Crystal & Space group & Case & Functional & Result & experimental value \\
\hline
MgAl$_2$H$_8$ (magnesium aluminum hydride) & P2 & non-spin-polarized & vdW-DF-cx & mass per unit volume 1.41 g/cc & MgAl2H8 (P-3m1): density = 1.1 g/cm³ \\
ZrAgF$_6$ & P-1 & - & r2SCAN meta-GGA & mass per unit volume 4.21 g/cc; energy relative to competing phases 70 meV per atom; cohesive energy of the solid 4.69 eV per atom & - \\
NaNbF$_6$ (sodium hexafluoroniobate) & C2/m & - & r2SCAN+U & mass per unit volume 2.72 g/cc & - \\
LiCa & Cmcm & - & DFT (PBE) & mass per unit volume 1.22 g/cc; energy relative to competing phases 43 meV per atom; cohesive energy of the solid 1.73 eV per atom; D(E$_F$) 0.81 per eV per atom & - \\